DFT results

Task: estimate the HSE06-D3(BJ)//r²SCAN+rVV10 result for the reaction SnCl2(g) → SnCl2* (addition to dangling bonds; the Sn atom bridges the two sites) at neighbouring atoms of two dimers in one row (bare Ge and bare Ge) on clean Ge(001)-2x1 (surface cell area 2.56 nm²) (remark: r2SCAN+rVV10 missed its lab check on barriers; a barrierless path may exist; a lower path may exist; other bonds change too; the saddle may be that of another motion).
Answer: barrier for the reverse reaction 0.51 eV

Q: What does DFT (LDA) give for layered hexagonal (held flat) AlN with Zn on 8.33% of the cation sites and Zr on 8.33% of the cation sites (clamped to the wurtzite phase's (0001) plane at -1% biaxial strain, one quasi-random Al40Zn4Zr4N48 cell) (remark: not checked against measurements)?
A: The a-axis lattice parameter is 3.115 angstrom and the unit-cell parameter c is 4.546 angstrom.

Task: estimate the DFT (r2SCAN) result for an O atom (of a hydroxyl; neighbours Ga at 1.94 Å (which has 3 O), Zn at 2.10 Å (4 O), Zn at 2.12 Å (4 O); H at 0.971 Å; 0.97 Å from the defect) at interstitial H (charge -1; as a hydroxyl; nearest metals Ga at 2.4 Å, Zn at 2.5 Å, Ga at 2.7 Å, Zn at 2.8 Å and Ga at 2.9 Å) in a-Ga-Zn-O (cation ratio Ga:Zn = 2:1) (remark: such values missed their lab check; a learned potential made the glass; metals trap two of the electrons; includes a lasting rearrangement of the glass).
Answer: ¹⁷O C_Q -6.56 MHz and η (EFG) 0.72

Task: estimate the rev-vdW-DF2 result for SiIOCH(CH3)2 adsorbed on Si/Ti-terminated Ti5Si3(0001) (remark: the program warned about an electronic state).
Answer: shortest O–Ti bond length between adsorbate and surface 2.07 angstrom, shortest Si–Ti bond length between adsorbate and surface 2.44 angstrom, shortest I–Ti bond length between adsorbate and surface 2.87 angstrom, length of the C–C bond in the adsorbed state 1.52 angstrom, r(C–O) within the adsorbate 1.47 angstrom and r(O–Si) within the adsorbate 1.75 angstrom

Task: estimate the r²SCAN+rVV10 result for the reaction Zr(CH3)2* + F* + CH4(g) → Zr(CH3)3* + HF(g) at a top Zr atom (originally bonded to 6 F; already out on the surface, 6.4 Å from its lattice site) on F-covered monoclinic ZrO₂(-111), 18.0 F atoms/nm² (with surface reconstruction, 1.33 nm² surface cell) (remark: not checked against measurements; includes a rearrangement of the surface; the last uptake includes an O atom's return to its site; the surface has many rebuilt forms, and lower ones may exist; the surface is metastable, as it has a lower form).
Answer: reaction energy of ligand uptake 2.48 eV

Task: estimate the r²SCAN on HSE06 geometries result for a potassium-for-gallium substitution in wurtzite GaN (P6₃mc) (charge 0, spin 1, about Cs symmetry, nucleus: K with 5 N at 2.35 to 3.05 Å, part of the defect, 2.35 Å from the atom with the most spin) (remark: the isotropic part lacks core polarization).
Answer: Fermi contact hyperfine coupling of ³⁹K 8.85 MHz and b for ³⁹K (A∥ = a + 2b) 2.56 MHz

Task: estimate the HSE06 + a hydrogenic model with r²SCAN's band mass result for a strontium-for-bismuth substitution in α-Bi₂Te₃ (remark: spin-orbit coupling matters here, and is left out; this method missed its lab check).
Answer: E(1−/0) - E_VBM 0.00 eV and E_CBM - E(1−/0) 0.86 eV

Task: estimate the B3LYP-D4/C-PCM with no outer waters result for the uncharged aqueous species [Mn(H₂PO₄)₂(H₂O)₄] (octahedral, sextet, ligand bound by 2 phosphoryl O, protonated at phosphoryl O ×4; ligand, in any protonation state: phosphate).
Answer: d_min(Mn–Ophosphoryl) 2.157 angstrom, longest Mn–O bond to the ligand's phosphoryl groups 2.202 angstrom, shortest Mn–OH2 bond length 2.220 angstrom and longest Mn–water bond distance 2.272 angstrom